DFT results

crystal & space group & system & functional & theoretical energy gap [eV] \\
\hline
Al$_6$PAs$_2$Sb$_3$ & P3m1 & +0.75% biaxial strain in the (0001) plane & HSE06 & 0.94 \\
YRu$_2$GeSi & I4mm & +3% biaxial strain in the (001) plane & r2SCAN+SOC & 0.00 \\
GaAl2PAs2 & I-4m2 & +2% uniaxial strain along [001] & HSE06 & 2.01 \\
TiHf$_3$SSe$_7$ & P3m1 & - & HSE06+D3(BJ) & 0.51 \\
SrMgSF$_2$ & P4mm & - & r2SCAN & 3.98 \\
Ba$_4$Te$_3$O & Pm$\bar{3}$m & - & rMS-RPBEl & 1.11 \\
Sc$_4$Y$_3$N$_7$ & R3m & - & HISS & 1.45 \\
WGe2 & I4/mmm & -2% biaxial strain in the (001) plane & OFR2 & 0.00 \\